Calculated properties

BaLa₂PtO₅ (P4/mbm) | PET-MAD corrected by r²SCAN | mean linear thermal expansion from 300 K to 1200 K in dynamics under a potential corrected by DFT 13.8 10⁻⁶/K | size of the mean linear thermal expansion from 300 to 1200 K 13.8 10⁻⁶/K | largest less least expansion among the cell's axes, from 300 K to 1200 K, in dynamics under a potential corrected by DFT 9.9 10⁻⁶/K